First-principles data

Task: estimate the HSE06-D3(BJ)//r²SCAN+rVV10 result for the reaction Ga(NH2)3* → Ga vacancy + Ga(NH2)3(g) at a top Ga atom (originally bonded to 5 F) on GaF$_3$(01$\bar{1}$2) at its fivefold site (periodic surface cell, 2.01 nm² in area) (remark: not checked against measurements).
Answer: desorption energy (E$_{des}$) of the etch product 5.71 eV

Q: What does LAK on r²SCAN geometries give for a Ga atom (bonded to 4 O; 3.54 Å from the defect) at an O vacancy holding one H (charge -1; as H on metal; the missing O was bonded to 2 Ga and 1 Zn; nearest metals Zn at 1.7 Å, Ga at 1.7 Å, Ga at 2.1 Å, Zn at 3.4 Å and Ga at 3.5 Å) in amorphous Ga-Zn oxide (Ga:Zn = 1:1) (remark: such values missed their lab check; a learned potential made the glass; metals trap two of the electrons)?
A: The ⁷¹Ga C_Q is -21.8 MHz.

Q: What does one-shot HSE06 on r²SCAN+rVV10 orbitals and geometries give for a slab model of the orthorhombic Pca21 HfO$_2$ (001) surface (free-standing, 6 cation layers) (polar c axis, 2 H$_2$O adsorbed on each surface per 26 Å² cell, surfaces labeled by the as-cut polarization) (remark: not checked against measurements; the lowest empty level may be a vacuum state; the film left that phase as it relaxed, and what it became depends on the search; sensitive to the arrangement of H; the k-mesh can miss a band edge)?
A: The electron affinity (positive polarization face) is 0.63 eV, the electron affinity E$_{vac}$ − E$_C$ on the side with negative bound polarization charge is 1.08 eV and the theoretical band gap (counting any surface states) is 5.0 eV.

Task: estimate the PBEsol (partly with r²SCAN force constants) + T-matrix and Boltzmann transport result for Al-site Pt in sapphire (Al$_2$O$_3$) (defect charge -3, Pt in a relaxed off-site position, scattering by free carriers excluded, 1e20 defects per cm³) (remark: the same calculation in r2SCAN missed its lab check on dopants that give free carriers; the defect's scattering is probably a little low).
Answer: defect contribution to the mean phonon scattering rate at 2 THz 43 ns⁻¹, defect contribution to the mean phonon scattering rate at 3 THz 400 ns⁻¹, defect contribution to the mean phonon scattering rate at 4 THz 270 ns⁻¹, defect contribution to the mean phonon scattering rate at 6 THz 330 ns⁻¹, defect contribution to the mean phonon scattering rate at 8 THz 270 ns⁻¹ and defect contribution to the mean phonon scattering rate at 12 THz 290 ns⁻¹

Task: estimate the rev-vdW-DF2//r²SCAN+rVV10 result for the etch step Cl2(g) → Cl (held as an anion, near the surface but with no covalent bond to it) + Cl (on the site's neighbour Si), with the surface's Si-Si parted, and Si-H formed (the first reaction of Cl2 near the Si-Si chain bond of (*Si)(*SiH)2SiH) on Si(110), with one H on each top Si atom (1.25 nm² cell) (remark: not checked against measurements).
Answer: pre-reaction adsorption energy (negative = favorable) -0.23 eV

Task: estimate the PBEsol ΔSCF on r²SCAN+rVV10 geometries result for a C atom (bonded to 2 H, O and C) of intact adsorbed EtOH on fluorinated wurtzite ZnO(10$\bar{1}$0) (F coverage 11.9 nm⁻²) (areal coverage of 0.75 per square nanometer) (remark: its lab check passed, but had no case like this; the surface is metastable, as it has a lower form).
Answer: C 1s binding energy (referenced to the vacuum level of the adsorbate-free surface, calibrated to one measured line) 292.31 eV

Task: estimate the DFT (LDA) result for tetragonal P42/nmc Hf$_{0.5}$Zr$_{0.5}$O$_2$ co-doped with Al on 6.25% of cation sites and Cl on 3.12% of anion sites (zero external stress, random alloy modelled by one Hf$_{15}$Zr$_{15}$Al$_2$O$_{62}$Cl$_2$ SQS) (remark: not checked against measurements).
Answer: theoretical band gap (counting any defect levels) 4.0 eV

Q: What does ωB97M-V//r²SCAN+rVV10 give for NH2 adsorbed on GaAs(110), with one OH on each top Ga and one H on each top As (coverage 0.74 per nm², reacted: NH3 (with H from the surface, unbound)) (remark: not checked against measurements; the surface is metastable, as it has a lower form; other products may be lower)?
A: The adsorption energy of the reacted state relative to the gas-phase molecule (negative if exothermic) is -2.14 eV.